Calculated properties

| crystal | symmetry | system | functional | remark | γ_surf [J/m²] |
|---|---|---|---|---|---|
| Gd5Y3O12 | #24 | (111) surface | r2SCAN | - | 1.03 |
| Ca6HfS8 | #225 | (311) surface | r2SCAN | - | 0.90 |
| Mg6SiO8 | Fm-3m | (311) surface | r2SCAN | may be polar | 2.23 |
| SrCa4(PO4)3F | P63 | (0001) surface | r2SCAN | may be polar | 1.47 |
| wurtzite-derived CdGeN2 | - | (210) surface | r²SCAN+rVV10 | - | 1.79 |
| Ba2CaWO6 | #87 | (100) surface | r2SCAN | - | 1.07 |
| K2InSb | #57 | (010) surface | r2SCAN | - | 0.33 |
| LuCo3Be2 | #191 | (21-32) surface | r2SCAN | - | 2.39 |
| ScNi4Sn | #216 | (311) surface, no spin | r2SCAN | - | 1.83 |
| Al4CO4 | #36 | (021) surface | r²SCAN+rVV10 | may be polar | 2.03 |
| Cu3AsSeS3 | #8 | (010) surface | r2SCAN | - | 0.34 |
| Fe5Si2B | #140 | (101) surface | r2SCAN | - | 1.93 |
| Tl3BSe2S | #11 | (10-1) surface | r²SCAN+rVV10 | - | 0.27 |
| monoclinic PbSeO4 | - | (001) surface | r2SCAN | - | 0.30 |
| NaNbO3 | R-3c | (01-15) surface | r2SCAN | - | 0.97 |
| Ti2AlN | P63/mmc | (0001) surface | r2SCAN | - | 2.37 |
| TlTeS | P1 | (001) surface | r2SCAN | may be polar | 0.31 |
| CdInSbTe | #29 | (320) surface | r²SCAN+rVV10 | - | 0.41 |
| ordered SnTe0.5S0.5 | #11 | (001) surface | r²SCAN+rVV10 | - | 0.23 |
| ordered Cd0.75Zn0.25O | #31 | (210) surface | r2SCAN | - | 0.92 |
| Fe5SiB2 | #140 | (105) surface | r2SCAN | - | 2.53 |
| ordered WSe0.5S1.5 | #156 | (0001) surface | r²SCAN+rVV10 | - | 0.20 |
| HgTeO3 | #2 | (1-10) surface | r2SCAN | - | 0.29 |
| MnFe3 | Pm-3n | (100) surface | r2SCAN | - | 2.46 |
| Ag2HgSiSe4 | #121 | (001) surface | r2SCAN | may be polar | 0.90 |
| BiRhO3 | #62 | (201) surface | r²SCAN+rVV10 | - | 1.26 |
| Cu2TiAl | Fm-3m | (111) surface | r2SCAN | - | 2.08 |
| NaTi8O13 | #148 | (21-34) surface | r2SCAN | - | 0.86 |
| AgZn2InTe4 | #121 | (110) surface | r²SCAN+rVV10 | - | 0.41 |
| Mn2Ni5Ge | #55 | (041) surface | r2SCAN | - | 1.84 |
| Hf2Ni | #140 | (310) surface, no spin | r2SCAN | - | 2.08 |
| BaCu2Te2 | #62 | (210) surface | r2SCAN | may be polar | 0.40 |